HSE06 on r²SCAN geometries gives an H atom (of a hydroxyl; nearest O at 0.971 and 2.33 Å; its O has Ga at 2.01 Å (which has 5 O), Zn at 2.01 Å (4 O), Zn at 2.10 Å (5 O)) at interstitial H (charge +1; as a hydroxyl; nearest metals Ga at 2.4 Å, Zn at 2.4 Å, Zn at 2.5 Å, Zn at 2.8 Å and Ga at 2.9 Å) in amorphous InGaZnO4 (a-InGaZnO4) (remark: such values missed their lab check, which had only other elements; a learned potential made the glass) a ²H QCC (C_Q) of 0.282 MHz and a η (EFG) of 0.06.
HSE06 predicts that Al on Hf's site next to F on O's site in monoclinic HfO2 in P21/c (charge +1, spin 1/2, on the O site with 3 Hf at a mean 2.08 Å, about C1 symmetry, nucleus: Hf with 7 O at 2.04 to 2.21 Å, 2.21 Å from the atom with the most spin) (remark: a lower, rearranged state exists) has a spin density integrated over the atom's Voronoi cell of -0.010 electrons, a Np↑ − Np↓ in the atom's PAW sphere of -0.001 electrons and an atomic d spin population ρd (PAW sphere) of -0.009 electrons.
PBEsol molecular dynamics gives one impact of a neutral 48 eV Ar atom on graphite (0001) substrate (incident along the normal, on a line that passes 0.70 Å from C at the top and 0.72 Å from C at the top, slab at 0 K) (remark: not checked against measurements; one trajectory, not a mean) a number of substrate bonds left broken of 0.00.
HSE06 ΔSCF on r²SCAN+rVV10 geometries predicts that a surface Si atom (bonded to 3 Si, and to C of the adsorbate; 0.2 Å below the adsorbate-free surface's top heavy atom) beside reacted AlMe2Cl (split into CH3AlCl (on Si) and CH3 (on Si)) on bare Si(100), with buckled dimers (p(2×2)) (coverage 0.85 per nm²) (remark: its lab check passed, but had no case like this; other products may be lower) has a Si 2p3/2 core ionization energy (relative to the vacuum level of the surface with no adsorbate, calibrated using one experimental peak) of 104.50 eV and a Si 2p3/2 binding energy shift relative to the substrate peak of 0.20 eV.
r²SCAN + a Boltzmann size-effect model gives rock salt LuS in Fm-3m ((111) top surface, current in that plane and perpendicular to [10-1], single crystal with fully diffuse surfaces) (remark: not checked against measurements; its bulk resistivity comes from a calculation that missed its lab check; the phonons aren't converged) a 295 K resistivity of a square nanowire, 5 nm × 5 nm cross-section of 45.2 μΩ cm, a 295 K resistivity of a square nanowire, 10 nm × 10 nm cross-section of 35.1 μΩ cm and a 295 K resistivity of a square nanowire, 20 nm × 20 nm cross-section of 30.4 μΩ cm.
transition-state theory on rev-vdW-DF2//r²SCAN+rVV10 predicts that the reaction Hf(NMe2)4 → C8H23HfN4* + H* (by C-H scission; Hf(NMe2)4 = tetrakis(dimethylamido)hafnium) at a full inhibitor layer of butanethiol (bound by BuSH → C4H9S* + ½ H2; 5.9 per nm²) on bare molybdenum(110) (1.54 nm² cell, gas at 10 Pa) (remark: not checked against measurements; from a constrained structure, not a true saddle; the inhibitors move aside, over an unknown barrier; with estimated vibrations) has an Arrhenius activation energy at 250 °C, relative to the adsorbed state of 6.20 eV, a log10 of the surface reaction rate constant relative to the adsorbed state, k in s⁻¹, T = 250 °C of -50.6 and a log10 of the reaction probability per surface collision at 250 °C of -65.6.
RPBE//r²SCAN+rVV10 gives the reaction Hf* + 4 F* + 4 SiCl4(g) → Hf vacancy + HfCl4(g) + 4 SiFCl3(g) at a top Hf atom (originally bonded to already come out onto the surface, 6.3 Å from its site, and has 6 F) on surface-fluorinated monoclinic HfO2(-111) (F coverage: 18.3 atoms/nm²) (in a rebuilt form of the surface, 1.31 nm² cell) (remark: r2SCAN+rVV10 missed its lab check on which materials etch; the surface has many rebuilt forms, and lower ones may exist; the surface is metastable, as it has a lower form) an overall ΔE per removed atom of 0.09 eV.
BEEF-vdW on rev-vdW-DF2 geometries gives an ordered monolayer of the thiol C11H24S (R-SH → RS* + ½ H2, R = undecyl) on (0001) face of bare cobalt (remark: this kind of calculation missed its lab check) a packing density with the lowest energy per molecule among 3.81, 4.76 and 5.44 of 3.81 molecules/nm².
scalar-relativistic r²SCAN gives a single gas-phase pair of neutral Ne and Bi atoms (lowest electronic state found, head-on collision, by centre-of-mass energy) (remark: not checked against measurements) a classical turning point at 300 eV of 0.776 Å, a classical turning point at 1000 eV of 0.543 Å and a classical turning point at 3000 eV of 0.3709 Å.
transition-state theory on rev-vdW-DF2//r²SCAN+rVV10 gives 1-hexyne adsorbed on methyl-functionalized amorphous SiO2 (model of SiOCH) with 2.8 Si-CH3/nm² and 1.4 OH/nm² (1.45 nm² cell, gas at 10 Pa) (remark: not checked against measurements; one patch of a glass that a learned potential made; the slab may have a lower form) a log10(equilibrium coverage) of the molecularly adsorbed species at 250 °C, as a fraction of sites and with reactions neglected of -6.8.
r²SCAN + spin-orbit coupling + Boltzmann transport with a constant mean free path predicts that AlB2-type ZrB2 in P6/mmm (r2SCAN structure) (remark: not checked against measurements) has an orbital contribution to the transverse MR ratio (3-axis avg., B·λ = 100 T·nm) of 1.9 %, an orbital contribution to the transverse MR ratio (3-axis avg., B·λ = 1000 T·nm) of 78 %, a longitudinal orbital MR ratio [ρ(B) − ρ(0)]/ρ(0) at Bℓ = 100 T nm, three-axis mean of 1.5 % and a longitudinal orbital MR ratio [ρ(B) − ρ(0)]/ρ(0) at Bℓ = 1000 T nm, three-axis mean of 42 %.
transition-state theory on optB88-vdW//r²SCAN+rVV10 gives the reaction [C2H3O2]* + Ru(EtCp)(dmpd) → dmpd* + [C2H3O2]Ru(EtCp) (Ru(EtCp)(dmpd) = (2,4-dimethylpentadienyl)(ethylcyclopentadienyl)ruthenium) at a full inhibitor layer of acetic acid (bound by AcOH + NH2* → C2H3O2* + NH3; 4.3 per nm²), less one molecule per cell, on a-Si3N4 surface bearing 4.3 NH2 groups and 4.3 NH groups per nm² (1.16 nm² cell, gas at 10 Pa) (remark: not checked against measurements; from a constrained structure, not a true saddle; its edge-sharing tetrahedra may be unusually reactive; one patch of a glass that a learned potential made; the slab has a lower form; with estimated vibrations) a log10 of the surface reaction rate constant relative to the adsorbed state, k in s⁻¹, T = 250 °C of -32.7.
rev-vdW-DF2 gives cyclo[C(CH(CH3)2)CHCHC(CH2)CHCH]* + O* → cyclo[C(C(CH3)2)CHCHC(CH2)CHCH]* + OH* on Ru(0001) (remark: not checked against measurements) a reaction energy with each species adsorbed separately of 0.49 eV.
harmonic transition-state theory on rev-vdW-DF2 gives cleavage of fluorine from surface-bound AlH3F, with AlH3 and F both staying adsorbed, on Al3Ti(110) terminated by aluminum (remark: this method missed its lab check on barriers) a log10 of the forward rate coefficient in s⁻¹ at 200 °C of 8.3, a log10 of the forward rate coefficient in s⁻¹ at 300 °C of 9.1, a log10 of the forward rate coefficient in s⁻¹ at 400 °C of 9.7 and a log10 of the reverse rate constant in s⁻¹ at 300 °C, per site at unit coverages of 11.4.
r²SCAN+rVV10 predicts that HCl/Cu(100), clean surface (coverage 0.99 per nm², intact) (remark: at best metastable, as a reacted form is lower in r2SCAN+rVV10) has a shortest bond from adsorbate Cl to surface Cu of 2.77 Å and a largest change in Cl–H bond distance upon adsorption of 0.022 Å.
a collision-limit estimate on PBE0-D3(BJ) predicts that the gas-phase reaction InCl2(O2CH) → InCl2 + O2CH (remark: not checked against measurements) has a log10 k∞ (s⁻¹), upper bound, 200 °C of -21.0, a log10 k∞ (s⁻¹), upper bound, 300 °C of -13.9 and a log10 k∞ (s⁻¹), upper bound, 400 °C of -8.9.
optB86b-vdW predicts that a parallel bilayer of WS2 on MoS2 midway between AbA BcB and AbA CaC stacking (sites lettered from the bottom, anions in capitals, strained to a common lattice) (remark: not checked against measurements) has a change in electrostatic potential from the bottom vacuum to the top vacuum of 30.6 mV.
CCSD(T)//ωB97X-D3(BJ) gives cleavage of the WO2(NH2)–NH2 bond in gas-phase WO2(NH2)2 (remark: not checked against measurements) a bond dissociation energy (BDE) at 0 K of 4.27 eV.
CCSD(T)//PBE0-D3(BJ) gives the gas-phase reaction (CH3)3CNH2 → CH3C(CH3)CH3 + NH2 (remark: not checked against measurements) a ΔH_rxn at 298 K of 356.5 kJ/mol.
detailed balance with unit sticking on rev-vdW-DF2 gives CO adsorbed on Si-terminated NiSi2(111) (remark: this method missed its lab check on binding energies) a log10(k_des/s⁻¹) at 200 °C of 13.1, a log10(k_des/s⁻¹) at 300 °C of 13.5 and a log10(k_des/s⁻¹) at 400 °C of 13.7.
LAK on r²SCAN geometries gives an O atom (bonded to 1 In, 1 Ga and 2 Zn at 1.86 to 2.25 Å) in amorphous mixed oxide of indium, gallium and zinc in the atomic proportions 1:3:2 (defect-free, quenched sample 7) (remark: such values missed their lab check; a learned potential made the glass) a C_Q (e²qQ/h) of ¹⁷O of 3.21 MHz.
transition-state theory on r²SCAN+rVV10 gives tetrakis(dimethylamido)hafnium adsorbed on a full inhibitor layer of (dimethylamino)trimethylsilane (bound by SiMe3(NMe2) + H* → SiC3H9* + C2H7N; 2.5 per nm²) on Ru(0001) surface covered by disordered RuO2 with 3.8 OH/nm² (Ru native-oxide model) (1.57 nm² cell) (remark: not checked against measurements; one patch of a glass that a learned potential made; with estimated vibrations) a log10 of the rate constant for non-dissociative desorption in s⁻¹ at 150 °C of 11.9.
PBE0-D3(BJ)//ωB97X-D3(BJ) gives the gas-phase dissociative electron attachment e⁻ + AlH2(SMe) → AlH(SMe) + H⁻ (remark: not checked against measurements) a thermodynamic threshold (T = 0 K) of 2.77 eV.
PBEsol (partly with r²SCAN force constants) + T-matrix and Boltzmann transport gives H at the O position in monoclinic ZrO2 in P21/c (threefold O site, charge +1, no free-carrier scattering, averaged over directions) (remark: the same calculation in r2SCAN missed its lab check on dopants that give free carriers; the defect's scattering is probably a little low; the host's anharmonic force constants fit less well than usual) a defect concentration giving ΔκL/κL,0 = −10% at 300 K of 2e+20 per cm³.